Relaxed structures from a DFT study of an ordered monolayer of the sulfonic acid C6H6O3S (R-SO3H → RSO3* + H*, R = phenyl, H* on a surface anion) on bare tetragonal SrTiO3(001), TiO2-ended

They can include metastable forms, forms that only their symmetry keeps from distorting, and reference structures, such as a clean host or a free molecule. Many lattices were held, and may come from another functional. Learned potentials proposed many of the starting structures, and made any amorphous part.

A slab (18 C, 18 H, 41 O, 3 S, 8 Sr and 12 Ti atoms), relaxed in rev-vdW-DF2 with the first 20 atoms held:
100
Lattice="5.5023 0 0 0 11.0046 0 0 0 36" pbc="T T F"
O 1.368 1.44 1.019
O 4.113 1.425 1.011
O 1.376 4.192 1.007
O 4.133 4.176 1
O 1.368 6.943 1.019
O 4.113 6.927 1.011
O 1.376 9.694 1.007
O 4.133 9.678 1
Ti 2.747 2.672 1.094
Ti 5.495 5.42 1.092
Ti 2.747 8.175 1.094
Ti 5.495 10.922 1.092
Sr 5.501 2.709 2.84
Sr 2.739 5.46 2.839
Sr 5.501 8.211 2.84
Sr 2.739 10.963 2.839
O 5.492 0.015 2.94
O 2.755 2.787 2.94
O 5.492 5.518 2.94
O 2.755 8.289 2.94
O 1.32 4.098 4.835
O 1.445 6.842 4.833
O 1.416 1.328 4.865
Ti 2.726 2.698 4.935
Ti 0.005 5.458 4.922
Ti 2.728 8.208 4.934
O 1.307 9.569 4.853
Ti 5.493 10.933 4.944
O 4.169 1.439 4.973
O 4.087 4.212 4.958
O 4.187 6.965 4.992
O 4.042 9.7 4.957
Sr 5.499 2.678 6.782
O 2.596 2.85 6.839
Sr 2.734 5.466 6.807
O 0.21 5.596 6.884
Sr 5.499 8.224 6.884
O 0.126 10.924 6.878
Sr 2.702 10.952 6.863
O 2.589 8.287 6.955
O 4.243 4.071 8.405
O 4.024 1.308 8.532
O 1.282 1.59 8.682
O 3.982 6.771 8.656
Ti 2.734 2.63 8.795
Ti 5.33 5.406 8.776
O 4.294 9.539 8.76
Ti 5.387 0.044 8.86
Ti 2.869 8.221 8.906
O 1.583 4.432 8.966
O 1.125 7.219 9.091
O 1.65 9.956 9.065
H 1.935 4.845 9.82
H 2.07 10.449 9.833
H 0.686 7.559 9.929
O 3.445 3.071 10.697
O 5.461 0.411 10.751
O 5.011 4.986 10.826
O 3.004 8.157 10.907
O 2.337 0.569 11.187
O 2.608 5.285 11.241
S 3.753 4.381 11.344
O 5.368 7.716 11.439
S 1.029 1.048 11.628
O 0.807 2.48 11.665
S 4.146 8.386 11.883
O 4.285 9.78 12.207
H 1.691 6.987 12.824
C 3.981 4.047 13.065
H 2.018 3.154 13.154
H 0.455 4.899 13.195
C 0.803 0.457 13.29
H 2.716 10.469 13.297
C 3.644 7.675 13.428
H 4.359 1.363 13.508
C 2.906 3.438 13.72
C 5.135 4.429 13.741
C 2.394 7.108 13.65
C 1.834 10.733 13.882
C 5.162 0.816 14.003
H 5.485 8.418 14.284
C 4.537 7.913 14.48
C 2.062 6.739 14.956
C 2.998 3.19 15.087
C 5.204 4.177 15.114
H 1.076 6.322 15.151
C 1.718 10.365 15.226
C 5.057 0.437 15.339
H 2.174 2.681 15.595
H 0.603 4.445 15.665
H 2.519 9.785 15.69
C 4.145 3.566 15.785
C 4.193 7.53 15.772
H 4.159 0.699 15.901
C 2.952 6.934 16.011
C 0.584 10.722 15.955
H 4.893 7.711 16.593
H 4.227 3.368 16.857
H 2.672 6.633 17.024
H 0.491 10.429 17.005

A slab (18 C, 18 H, 41 O, 3 S, 8 Sr and 12 Ti atoms), relaxed in rev-vdW-DF2 with the first 20 atoms held:
100
Lattice="5.5023 0 0 0 11.0046 0 0 0 36" pbc="T T F"
O 1.368 1.44 1.019
O 4.113 1.425 1.011
O 1.376 4.192 1.007
O 4.133 4.176 1
O 1.368 6.943 1.019
O 4.113 6.927 1.011
O 1.376 9.694 1.007
O 4.133 9.678 1
Ti 2.747 2.672 1.094
Ti 5.495 5.42 1.092
Ti 2.747 8.175 1.094
Ti 5.495 10.922 1.092
Sr 5.501 2.709 2.84
Sr 2.739 5.46 2.839
Sr 5.501 8.211 2.84
Sr 2.739 10.963 2.839
O 5.492 0.015 2.94
O 2.755 2.787 2.94
O 5.492 5.518 2.94
O 2.755 8.289 2.94
O 4.057 1.325 4.837
O 1.297 1.435 4.944
O 4.184 4.088 4.912
Ti 5.486 5.456 4.927
O 4.067 6.832 4.862
O 1.325 6.964 4.905
Ti 2.758 8.21 4.926
O 4.171 9.583 4.861
Ti 5.482 10.979 4.904
Ti 2.757 2.704 4.992
O 1.43 4.199 4.963
O 1.416 9.695 5.001
Sr 2.716 5.471 6.819
Sr 5.473 8.196 6.797
Sr 2.763 10.974 6.805
O 5.292 0.046 6.878
O 2.852 2.71 6.893
Sr 5.496 2.743 6.877
O 5.474 5.62 6.874
O 2.914 8.23 6.919
O 1.499 1.331 8.505
O 1.217 9.534 8.524
O 4.038 4.305 8.559
O 1.495 6.78 8.725
Ti 0.155 11.002 8.743
O 1.313 4.044 8.777
Ti 5.465 5.373 8.836
Ti 2.557 8.182 8.848
O 4.437 1.741 9.012
Ti 2.684 2.782 9.011
O 4.359 7.225 9.021
O 3.887 10.076 9.023
H 4.888 2.133 9.821
H 3.471 10.556 9.781
H 4.683 7.542 9.916
O 2.557 1.37 10.767
O 5.113 5.285 10.833
O 2.403 8.507 10.816
O 0.531 10.996 10.797
O 3.311 3.607 10.93
O 0.375 2.376 11.224
S 1.222 1.189 11.368
S 3.799 4.902 11.475
O 2.774 5.91 11.451
O 4.66 8.085 11.633
S 3.423 8.819 11.889
O 3.588 10.25 12.042
H 0.935 7.395 12.541
H 0.735 3.886 12.761
H 3.411 1.895 13.041
C 1.488 0.915 13.094
C 4.253 4.619 13.175
H 5.115 10.887 13.35
C 2.69 8.285 13.419
C 5.499 4.099 13.532
C 1.456 7.643 13.463
C 2.652 1.426 13.67
C 0.506 0.272 13.846
H 2.354 5.381 13.845
C 3.306 4.948 14.146
H 4.343 9.121 14.533
C 3.379 8.614 14.591
H 5.44 6.822 14.749
C 0.904 7.328 14.707
C 0.263 3.857 14.88
C 2.831 1.284 15.046
C 0.703 0.141 15.222
H 1.219 3.416 15.162
H 3.743 1.669 15.506
C 3.602 4.743 15.494
C 1.86 0.644 15.82
C 2.827 8.28 15.825
H 5.452 10.638 15.831
C 4.825 4.182 15.861
C 1.584 7.643 15.885
H 2.865 5.021 16.25
H 3.367 8.526 16.744
H 2.011 0.527 16.896
H 5.053 3.998 16.915
H 1.144 7.386 16.854

A slab (18 C, 18 H, 41 O, 3 S, 8 Sr and 12 Ti atoms), relaxed in rev-vdW-DF2 with the first 20 atoms held:
100
Lattice="5.5023 0 0 0 11.0046 0 0 0 36" pbc="T T F"
O 1.368 1.44 1.019
O 4.113 1.425 1.011
O 1.376 4.192 1.007
O 4.133 4.176 1
O 1.368 6.943 1.019
O 4.113 6.927 1.011
O 1.376 9.694 1.007
O 4.133 9.678 1
Ti 2.747 2.672 1.094
Ti 5.495 5.42 1.092
Ti 2.747 8.175 1.094
Ti 5.495 10.922 1.092
Sr 5.501 2.709 2.84
Sr 2.739 5.46 2.839
Sr 5.501 8.211 2.84
Sr 2.739 10.963 2.839
O 5.492 0.015 2.94
O 2.755 2.787 2.94
O 5.492 5.518 2.94
O 2.755 8.289 2.94
O 1.421 1.348 4.825
O 1.415 6.836 4.809
O 4.17 6.943 4.837
O 4.172 1.442 4.874
Ti 2.744 2.693 4.925
Ti 0.005 5.473 4.938
Ti 2.764 8.202 4.918
Ti 0.012 10.987 4.944
O 1.329 4.074 4.972
O 4.058 4.172 5.002
O 1.334 9.623 4.951
O 4.097 9.695 5.016
Sr 2.751 5.512 6.81
O 5.498 5.642 6.831
O 2.655 8.1 6.829
Sr 0.062 8.185 6.814
O 0.063 0.263 6.926
Sr 5.473 2.756 6.875
Sr 2.786 10.992 6.866
O 2.698 2.522 6.974
O 1.352 4.219 8.42
O 4.205 9.557 8.377
O 1.473 9.747 8.635
O 4.109 4.073 8.674
O 4.057 6.813 8.691
Ti 5.436 5.398 8.825
Ti 2.924 8.232 8.761
Ti 0.067 10.814 8.817
Ti 2.673 2.886 8.865
O 1.218 7.097 8.919
O 3.768 1.254 9.127
O 1.025 1.546 9.264
H 0.813 7.462 9.769
H 3.646 1.07 10.137
H 0.841 1.718 10.234
O 0.448 5.211 10.693
O 3.276 8.687 10.718
O 2.161 3.484 10.832
O 5.209 10.208 10.753
O 2.817 5.836 11.084
O 0.065 7.854 11.182
S 1.789 4.849 11.312
S 4.626 8.96 11.308
O 3.56 1.079 11.732
O 4.568 3.289 12.111
O 0.476 1.322 12.213
S 4.624 1.861 12.407
H 5 5.829 12.755
H 2.416 8.105 12.896
C 4.325 9.121 13.033
C 1.432 4.904 13.051
H 0.708 10.116 13.391
C 0.26 5.536 13.477
H 3.351 4.08 13.566
C 3.174 8.528 13.56
H 2.306 0.827 13.812
C 5.336 9.643 13.843
C 2.432 4.526 13.946
C 4.243 1.702 14.146
C 3.026 1.163 14.564
H 0.6 2.639 14.716
C 0.095 5.777 14.841
C 3.036 8.468 14.947
C 5.164 2.205 15.068
H 4.69 6.276 15.184
C 5.176 9.572 15.225
C 2.236 4.749 15.311
H 2.145 8.001 15.372
C 1.073 5.377 15.757
C 4.033 8.988 15.775
C 2.753 1.093 15.932
H 0.445 9.987 15.877
H 3.006 4.428 16.017
H 1.805 0.672 16.272
C 4.876 2.14 16.431
H 0.923 5.559 16.825
C 3.673 1.575 16.866
H 3.918 8.942 16.862
H 0.093 2.535 17.154
H 3.449 1.517 17.935

A slab (6 C, 6 H, 19 O, 1 S, 4 Sr and 6 Ti atoms), relaxed in rev-vdW-DF2 with the first 10 atoms held:
42
Lattice="5.5023 0 0 0 5.5023 0 0 0 36" pbc="T T F"
O 1.368 1.44 1.019
O 4.113 1.425 1.011
O 1.376 4.192 1.007
O 4.133 4.176 1
Ti 2.747 2.672 1.094
Ti 5.495 5.42 1.092
Sr 5.501 2.709 2.84
Sr 2.739 5.46 2.839
O 5.492 0.015 2.94
O 2.755 2.787 2.94
O 4.201 4.063 4.795
O 4.088 1.329 4.906
Ti 2.722 2.763 4.938
O 1.447 4.194 4.909
Ti 5.439 5.476 4.932
O 1.34 1.432 5.033
Sr 2.712 0.023 6.836
Sr 5.449 2.784 6.849
O 2.931 2.9 6.883
O 5.349 5.32 6.888
O 1.326 1.419 8.416
O 4.086 1.249 8.733
O 1.495 4.161 8.728
Ti 5.488 0.143 8.813
Ti 2.598 2.757 8.812
O 4.31 3.936 9.281
H 4.818 3.426 9.954
O 0.531 0.47 10.785
O 2.268 2.236 10.778
S 1.138 1.611 11.541
H 3.036 4.996 11.587
O 0.159 2.581 11.984
C 2.862 5.316 12.618
C 1.95 0.836 12.902
H 4.263 3.921 13.459
C 3.547 4.717 13.674
C 1.704 1.274 14.202
H 0.986 2.076 14.379
C 3.316 5.147 14.986
C 2.4 0.665 15.25
H 3.861 4.681 15.811
H 2.223 0.994 16.276

A slab (6 C, 6 H, 19 O, 1 S, 4 Sr and 6 Ti atoms), relaxed in rev-vdW-DF2 with the first 10 atoms held:
42
Lattice="5.5023 0 0 0 5.5023 0 0 0 36" pbc="T T F"
O 1.368 1.44 1.019
O 4.113 1.425 1.011
O 1.376 4.192 1.007
O 4.133 4.176 1
Ti 2.747 2.672 1.094
Ti 5.495 5.42 1.092
Sr 5.501 2.709 2.84
Sr 2.739 5.46 2.839
O 5.492 0.015 2.94
O 2.755 2.787 2.94
O 1.444 1.321 4.791
Ti 5.467 0.011 4.937
O 4.193 1.435 4.906
Ti 2.69 2.73 4.933
O 1.345 4.086 4.911
O 4.097 4.178 5.038
Sr 2.697 0.036 6.83
Sr 5.463 2.773 6.836
O 0.169 0.143 6.882
O 2.615 2.576 6.886
O 4.065 4.185 8.423
O 4.27 1.426 8.747
O 1.321 3.98 8.738
Ti 5.349 0.007 8.817
Ti 2.739 2.898 8.819
O 1.597 1.15 9.213
H 2.177 0.57 9.751
O 3.261 3.236 10.793
O 5.022 4.986 10.79
S 4.39 3.862 11.552
O 5.349 2.9 12.04
C 3.595 4.668 12.916
H 5.05 0.769 12.977
H 1.979 3.228 12.999
C 4.17 0.325 13.442
C 2.434 4.108 13.455
C 3.562 0.934 14.541
C 1.841 4.73 14.554
H 3.987 1.856 14.945
H 0.919 4.316 14.97
C 2.402 0.386 15.097
H 1.923 0.877 15.948

A slab (6 C, 6 H, 19 O, 1 S, 4 Sr and 6 Ti atoms), relaxed in rev-vdW-DF2 with the first 10 atoms held:
42
Lattice="5.5023 0 0 0 5.5023 0 0 0 36" pbc="T T F"
O 1.368 1.44 1.019
O 4.113 1.425 1.011
O 1.376 4.192 1.007
O 4.133 4.176 1
Ti 2.747 2.672 1.094
Ti 5.495 5.42 1.092
Sr 5.501 2.709 2.84
Sr 2.739 5.46 2.839
O 5.492 0.015 2.94
O 2.755 2.787 2.94
O 4.04 4.222 4.798
O 4.192 1.464 4.905
Ti 2.771 2.72 4.938
O 1.307 4.085 4.907
Ti 5.481 5.437 4.931
O 1.427 1.342 5.037
Sr 2.766 5.47 6.839
Sr 5.499 2.741 6.853
O 2.921 2.923 6.884
O 5.323 5.332 6.888
O 1.35 1.396 8.405
O 4.066 1.32 8.715
O 1.427 4.182 8.71
Ti 2.752 2.586 8.803
Ti 0.157 5.493 8.802
O 4.25 3.999 9.335
H 4.722 3.525 10.063
O 0.472 0.525 10.773
O 2.218 2.283 10.771
S 1.079 1.668 11.524
H 3.068 5.147 11.578
O 0.1 2.643 11.957
C 2.833 5.414 12.612
C 1.872 0.89 12.895
H 4.241 4.03 13.461
C 3.486 4.791 13.673
C 1.546 1.258 14.198
H 0.792 2.026 14.375
C 3.172 5.148 14.99
C 2.207 0.622 15.252
H 3.687 4.658 15.82
H 1.968 0.895 16.282

A slab (12 C, 12 H, 54 O, 2 S, 12 Sr and 18 Ti atoms), relaxed in rev-vdW-DF2 with the first 30 atoms held:
110
Lattice="-5.5023 11.0046 0 -5.5023 -5.5023 0 0 0 36" pbc="T T F"
O -4.134 -4.062 1.019
O -6.871 -1.326 1
O -4.126 -1.311 1.007
O -1.369 -1.326 1
O -6.892 1.425 1.011
O -4.134 1.44 1.019
O -1.39 1.425 1.011
O -9.629 4.192 1.007
O -6.871 4.176 1
O -4.126 4.192 1.007
O -6.892 6.927 1.011
O -4.134 6.943 1.019
Ti -5.51 -0.082 1.092
Ti -8.258 2.672 1.094
Ti -2.755 2.672 1.094
Ti -5.51 5.42 1.092
Ti -8.258 8.175 1.094
Ti -5.51 10.922 1.092
Sr -5.503 -2.794 2.84
Sr -2.763 -0.042 2.839
Sr -5.503 2.709 2.84
Sr -8.266 5.46 2.839
Sr -2.763 5.46 2.839
Sr -5.503 8.211 2.84
O -2.747 -2.715 2.94
O -5.512 0.015 2.94
O -0.01 0.015 2.94
O -8.249 2.787 2.94
O -2.747 2.787 2.94
O -5.512 5.518 2.94
O -6.817 1.474 4.836
O -1.283 1.455 4.832
O -6.794 6.972 4.801
O -6.939 -1.292 4.923
O -1.445 -1.29 4.908
Ti -0.042 -0.035 4.884
O -4.052 1.326 4.889
Ti -8.26 2.7 4.892
O -6.957 4.206 4.903
Ti -5.547 5.476 4.946
O -9.562 6.811 4.924
O -4.059 6.83 4.92
O -4.191 -1.422 5.01
Ti -5.526 -0.03 4.951
Ti -2.756 2.704 4.951
O -9.699 4.079 5.015
O -4.18 4.077 5.016
Ti -8.254 8.193 4.953
Sr -5.528 -2.792 6.858
Sr -2.796 -0.028 6.86
O -0.13 0.091 6.912
O -5.59 0.186 6.877
O -2.591 2.625 6.893
O -8.141 2.69 6.905
Sr -5.535 2.723 6.859
Sr -8.286 5.467 6.89
Sr -2.766 5.463 6.852
O -5.655 5.621 6.861
O -8.11 8.143 6.869
Sr -5.551 8.189 6.899
O -4.141 -1.427 8.428
O -4.184 4.109 8.432
O -6.86 -1.269 8.724
O -9.559 6.819 8.738
O -4.003 6.816 8.703
Ti -5.554 10.898 8.741
O -1.444 -1.242 8.827
Ti -5.41 -0.184 8.829
O -4.006 1.395 8.802
Ti -8.373 2.711 8.753
Ti -2.929 2.852 8.84
O -9.687 4.078 8.782
O -6.933 4.195 8.793
Ti -5.63 5.452 8.838
Ti -8.3 8.132 8.857
O -6.782 6.978 8.96
O -6.703 1.561 9.204
O -1.165 1.55 9.282
H -6.048 -3.333 9.726
H -6.102 2.165 9.693
O -3.383 -2.469 10.792
O -4.81 -0.436 10.807
O -3.095 3.634 10.813
O -5.136 5.033 10.793
H -4.646 7.358 11.115
C -9.137 1.828 11.519
H -8.889 3.974 11.518
S -3.929 -1.337 11.613
S -3.933 4.601 11.582
C -8.527 0.602 11.826
C -8.432 3.011 11.758
C -2.509 -0.422 12.112
H -3.543 1.477 12.165
H -6.777 8.803 12.153
C -1.331 -1.132 12.368
C -7.264 0.545 12.412
C -2.619 0.94 12.383
C -7.166 2.966 12.355
H -6.631 3.888 12.572
H -6.801 -0.413 12.653
C -6.592 1.74 12.688
O -4.609 -1.804 12.796
C -1.52 1.61 12.919
O -4.282 4.076 12.88
C -5.75 10.553 12.921
H -1.586 2.678 13.124
C -5.843 -4.586 13.195
H -5.612 1.716 13.168
H -10.338 4.506 13.16
H -4.992 -4.05 13.616

A slab (12 C, 12 H, 54 O, 2 S, 12 Sr and 18 Ti atoms), relaxed in rev-vdW-DF2 with the first 30 atoms held:
110
Lattice="-5.5023 11.0046 0 -5.5023 -5.5023 0 0 0 36" pbc="T T F"
O -4.134 -4.062 1.019
O -6.871 -1.326 1
O -4.126 -1.311 1.007
O -1.369 -1.326 1
O -6.892 1.425 1.011
O -4.134 1.44 1.019
O -1.39 1.425 1.011
O -9.629 4.192 1.007
O -6.871 4.176 1
O -4.126 4.192 1.007
O -6.892 6.927 1.011
O -4.134 6.943 1.019
Ti -5.51 -0.082 1.092
Ti -8.258 2.672 1.094
Ti -2.755 2.672 1.094
Ti -5.51 5.42 1.092
Ti -8.258 8.175 1.094
Ti -5.51 10.922 1.092
Sr -5.503 -2.794 2.84
Sr -2.763 -0.042 2.839
Sr -5.503 2.709 2.84
Sr -8.266 5.46 2.839
Sr -2.763 5.46 2.839
Sr -5.503 8.211 2.84
O -2.747 -2.715 2.94
O -5.512 0.015 2.94
O -0.01 0.015 2.94
O -8.249 2.787 2.94
O -2.747 2.787 2.94
O -5.512 5.518 2.94
O -6.913 -1.327 4.849
O -9.58 6.84 4.822
O -4.083 6.843 4.795
Ti -2.794 -2.783 4.892
O -4.135 -1.41 4.914
Ti -5.542 -0.018 4.945
Ti -0.025 -0.003 4.894
O -4.08 1.341 4.926
O -6.827 1.443 4.919
O -1.318 1.405 4.9
Ti -8.289 2.707 4.942
O -9.664 4.108 4.914
O -4.175 4.096 4.921
Ti -5.505 5.49 4.945
O -6.838 6.937 4.907
O -1.397 -1.337 5.045
Ti -2.771 2.744 4.951
O -6.92 4.184 5.047
O -2.645 2.802 6.845
Sr -8.278 5.505 6.82
Sr -5.591 -2.681 6.912
O -5.544 -0.084 6.859
Sr -2.826 0.032 6.851
O -8.44 2.598 6.895
Sr -5.501 2.711 6.888
Sr -2.753 5.467 6.921
O -10.842 5.636 6.915
O -5.35 5.69 6.894
O -8.369 8.083 6.916
Sr -5.526 8.265 6.854
O -6.924 4.173 8.44
O -4.057 1.349 8.499
O -1.401 -1.345 8.619
Ti -2.763 -2.647 8.741
Ti -0.109 0.015 8.739
O -6.849 1.396 8.697
O -4.127 4.093 8.701
O -4.136 -1.493 8.775
O -1.249 1.408 8.799
Ti -8.249 2.866 8.813
O -9.666 4.013 8.82
Ti -5.626 5.493 8.811
O -6.756 6.916 8.826
O -6.883 -1.322 8.915
Ti -5.637 0.025 8.874
Ti -2.914 2.73 8.869
O -9.44 6.693 9.296
O -3.96 6.709 9.31
H -3.324 6.067 9.698
H -8.874 6.122 9.875
O -5.055 0.492 10.818
O -7.64 3.125 10.829
O -5.882 4.895 10.826
O -3.292 2.274 10.863
S -7.124 4.371 11.463
H -4.074 -1.768 11.6
C -3.018 -1.49 11.601
C -2.651 -0.141 11.581
C -1.307 0.239 11.615
S -3.915 1.106 11.571
H -1.04 1.298 11.618
O -8.161 5.397 11.552
H -5.396 8.135 11.589
C -7.522 8.533 11.623
C -6.173 8.904 11.619
C -5.816 10.256 11.633
H -10.265 5.039 11.688
H -7.795 7.477 11.67
O -4.278 1.431 12.924
C -6.627 3.885 13.084
H -8.143 2.351 13.216
H -5.009 5.314 13.151
C -7.333 2.869 13.732
C -5.562 4.547 13.696
C -6.959 2.515 15.026
C -5.199 4.178 14.989
H -7.489 1.711 15.54
H -4.357 4.674 15.476
C -5.896 3.167 15.653
H -5.6 2.875 16.662

A slab (12 C, 12 H, 54 O, 2 S, 12 Sr and 18 Ti atoms), relaxed in rev-vdW-DF2 with the first 30 atoms held:
110
Lattice="-5.5023 11.0046 0 -5.5023 -5.5023 0 0 0 36" pbc="T T F"
O -4.134 -4.062 1.019
O -6.871 -1.326 1
O -4.126 -1.311 1.007
O -1.369 -1.326 1
O -6.892 1.425 1.011
O -4.134 1.44 1.019
O -1.39 1.425 1.011
O -9.629 4.192 1.007
O -6.871 4.176 1
O -4.126 4.192 1.007
O -6.892 6.927 1.011
O -4.134 6.943 1.019
Ti -5.51 -0.082 1.092
Ti -8.258 2.672 1.094
Ti -2.755 2.672 1.094
Ti -5.51 5.42 1.092
Ti -8.258 8.175 1.094
Ti -5.51 10.922 1.092
Sr -5.503 -2.794 2.84
Sr -2.763 -0.042 2.839
Sr -5.503 2.709 2.84
Sr -8.266 5.46 2.839
Sr -2.763 5.46 2.839
Sr -5.503 8.211 2.84
O -2.747 -2.715 2.94
O -5.512 0.015 2.94
O -0.01 0.015 2.94
O -8.249 2.787 2.94
O -2.747 2.787 2.94
O -5.512 5.518 2.94
O -4.048 1.304 4.846
O -9.52 6.796 4.829
O -6.945 -1.289 4.93
Ti -5.54 -0.014 4.895
O -6.788 1.472 4.866
O -1.275 1.459 4.857
Ti -8.295 2.715 4.885
Ti -2.779 2.716 4.938
O -9.704 4.05 4.948
O -6.965 4.226 4.914
O -4.033 6.803 4.895
O -6.777 7.004 4.857
Ti -8.283 8.189 4.946
O -4.182 -1.442 4.976
Ti -0.035 -0.012 4.952
O -4.204 4.069 4.983
Ti -5.555 5.479 4.956
O -1.44 -1.284 5.066
Sr -2.828 0.027 6.847
O -2.694 2.622 6.841
O -5.359 -5.298 6.907
Sr -5.572 -2.722 6.883
O -5.5 0.092 6.862
O -8.202 2.732 6.861
Sr -5.54 2.719 6.874
Sr -8.283 5.447 6.901
Sr -2.793 5.471 6.871
O -5.62 5.628 6.889
Sr -5.538 8.197 6.918
O -8.3 8.018 6.97
O -4.142 4.058 8.447
O -1.408 -1.312 8.451
O -4.194 -1.467 8.748
O -6.909 -1.307 8.674
Ti -5.658 0.027 8.746
Ti -8.341 2.719 8.711
Ti -0.102 -0.036 8.815
O -4.017 1.291 8.806
O -6.789 1.463 8.845
O -1.24 1.464 8.849
Ti -2.803 2.64 8.828
O -9.65 4.098 8.758
O -6.897 4.216 8.815
O -4.02 6.842 8.756
Ti -2.802 -2.57 8.855
Ti -5.434 5.304 8.85
O -6.656 7.012 9.202
O -9.383 6.73 9.262
H -8.765 6.13 9.733
H -6.135 7.434 9.926
O -0.464 -0.424 10.833
O -3.209 3.159 10.793
O -4.806 5.067 10.84
O -2.388 -1.983 10.857
H -6.45 -1.753 11.271
C -6.535 -0.69 11.496
S -3.697 4.364 11.547
S -6.618 9.437 11.536
H -4.404 -0.38 11.647
C -7.792 -0.084 11.614
C -5.393 0.084 11.709
O -5.728 8.312 11.759
C -7.941 1.267 11.928
H -8.939 1.708 12.015
C -5.529 1.427 12.073
H -1.961 1.09 12.198
C -6.788 2.022 12.165
H -4.645 2.007 12.305
H -6.865 3.077 12.438
O -4.057 4.036 12.907
C -1.649 -0.869 13.067
C -2.038 0.474 13.097
H -6.915 8.274 14.138
C -1.733 -1.688 14.194
C -2.527 1.006 14.289
H -2.841 2.052 14.321
C -2.222 -1.141 15.381
C -2.618 0.198 15.427
H -2.292 -1.764 16.274
H -3.003 0.618 16.358
